Crystal; Space group; Method; Remark; Conduction-band effective mass [m_0]
Al3In2As3P2; Imm2, No. 44; PBEsol; -; 0.12
Y2NaCsSe4; P-6m2, No. 187; PBEsol; -; 0.48
GaBP2; P-4m2, No. 115; EV93; -; 0.27
Al3PAsSb; C2221, No. 20; PBEsol; doubtful; 0.30
Mg3InAlS6; R3m; AK13; -; 0.90
ZrHgAg2STe3; Cm, No. 8; r2SCAN; -; 0.37
Sc2MgSeSTe2; P1, No. 1; PBEsol; -; 1.27
Hg2Li2Fr2Te3Se; C2, No. 5; r2SCAN; -; 0.14
RhBa4AsBrCl; P2/m, No. 10; r2SCAN; -; 0.49
Ti2LaCsO6; C2/m, No. 12; r2SCAN; doubtful; 2.25
LiBiW2O8; I-4; LDA; -; 1.26
Cd2Zn2S3Te; P3m1; HSE06; -; 0.15